| compound | case | method | remark | relaxation energy in charge state +1, from the equilibrium geometry of charge state 0 [eV] | HR factor, q = +1, starting at the q = 0 geometry | effective phonon frequency ħΩ for charge state +1 in the +1/0 configuration coordinate diagram [meV] | relaxation energy in charge state 0, from the equilibrium geometry of charge state +1 [eV] | HR factor, q = 0, starting at the q = +1 geometry | effective phonon frequency ħΩ for charge state 0 in the +1/0 configuration coordinate diagram [meV] |
|---|---|---|---|---|---|---|---|---|---|
| silicon (Si) | interstitial carbon atom, total magnetic moment 1 μB for q = +1 and 0 μB for q = 0 | DD-r2SCAN | such values missed their lab check | 0.10 | 3.0 | 33 | 0.11 | 3.0 | 35 |